Calculated properties

Task: estimate the r2SCAN result for a Zn atom (neighbours O at 1.88, 1.89 and 1.94 Å; nearest metal Zn at 2.84 Å; 2.19 Å from the defect) at an O vacancy (charge +2; the missing O was bonded to 2 In and 2 Zn; nearest metals Zn at 2.2 Å, In at 2.4 Å, In at 2.4 Å, Ga at 3.0 Å and Zn at 3.5 Å) in glassy InGaZnO₄ (remark: such values missed their lab check; a learned potential made the glass; includes a lasting rearrangement of the glass).
Answer: C_Q(⁶⁷Zn) 50.9 MHz and ηQ 0.06